DFT results

Q: What does DFT (LDA) give for PtNiCu6 [P4/mmm] (remark: doubtful)?
A: The D(E) averaged from about 0.4 eV below to about 0.4 eV above EF is 0.508 states/eV per atom.

Task: estimate the PBE+D3(BJ) result for a neutral La interstitial in LaB6 [Pm-3m] (periodic cell with 28 atoms).
Answer: D(E) averaged from about 0.4 eV below to about 0.4 eV above EF 0.188 states/eV per atom